TaN (110) (I4₁md), 17.4 Å film by r²SCAN → electron affinity (EA) 2.61 eV
PbTe₂ (001) (Pnnm), 9.5 Å film by BEEF-vdW → electron affinity (EA) 4.05 eV
ZnBi₂O₄ (010) (C2/m), 6.8 Å film by PBEsol → electron affinity (EA) 3.34 eV
MgRuO₄ (001) (P2₁/c), 5.0 Å film by r²SCAN → electron affinity (EA) 5.30 eV
ordered Cd₀.₂₅Zn₀.₇₅O (100) (I-42m), 11.7 Å film by HSEsol → electron affinity (EA) 6.10 eV
PdS (P42/mmc), (101) surface, 12.1 Å film by r²SCAN → electron affinity (EA) 5.42 eV
NaSnBr₃ (Cmc2₁), isolated sheet, 2 layers by r²SCAN+rVV10 → electron affinity (EA) 3.86 eV
AlBN2 (P-4m2), (100) surface, 12.6 Å film by HSE12s → electron affinity (EA) 2.77 eV
GaAlAsSb (R3m), (11-20) surface, 6.3 Å film by HSE03 → electron affinity (EA) 4.72 eV
Mg2Si (Fm-3m), (111) surface, 14.6 Å film by LDA → electron affinity (EA) 3.09 eV
CdO (11-20) (P6₃/mmc), 9.6 Å film by HSE06 → electron affinity (EA) 4.50 eV
Be₂HgZnTe₄ (11-20) (P3m1), 10.4 Å film by r²SCAN → electron affinity (EA) 3.54 eV
Mn2CoO6, sheet by HISS → electron affinity (EA) 6.39 eV
Mg₂TaN₃, (100) thin film, about 10 Å thick ({11-20} on the underlying hexagonal axes) by TM → electron affinity (EA) 2.08 eV
In₂Ga₃PAs₄ (010) (Imm2), 10.2 Å film by r²SCAN → electron affinity (EA) 4.32 eV
ZnAl₂Se₄ (101) (I-42m), 4.9 Å film by HSE06 → electron affinity (EA) 4.67 eV
KTlCl₄ (001) (I4₁/a), 15.1 Å film by r²SCAN → electron affinity (EA) 5.13 eV
GaAs (100) (P4₂/mnm), 10.4 Å film by SCAN+rVV10 → electron affinity (EA) 4.14 eV; vs measured: GaAs (F-43m): electron affinity 4 eV (single crystal, (100) face, photoemission yield spectroscopy)
ordered Sn₀.₂₅Si₀.₂₅Ge₀.₅ (010) (Imm2), 13.6 Å film, hydrogen-capped by r²SCAN+rVV10 → electron affinity (EA) 4.16 eV
Ba₂Zn₂PAsO (010) (Cm), 6.1 Å film by r²SCAN → electron affinity (EA) 2.82 eV
Ba₂CaMoO₆ (010) (C2/m), 11.7 Å film by r²SCAN → electron affinity (EA) 2.74 eV
Ga₂S₃ (010) (Cm), 7.3 Å film by HSE06 (remark: doubtful: the cells may differ in a second way, such as a distortion that only some of them made, so their differences needn't come from the stated change) → electron affinity (EA) 3.52 eV
ordered Ba₀.₈Ca₀.₂F₂ (100) (I4/m), 9.5 Å film by r²SCAN → electron affinity (EA) 0.73 eV
ordered Cd₀.₇₅Zn₀.₂₅S (11-20) (R3m), 4.0 Å film by HSE06 → electron affinity (EA) 3.43 eV